According to RPBE, a two-dimensional structure of Sc$_2$In$_2$SeS$_3$Te$_2$ has a theoretical band gap of 0.4 eV. According to RPBE+U, a sheet of NiO8Cl2 (+0.5% biaxial strain in its plane) has a theoretical band gap of 4.3 eV.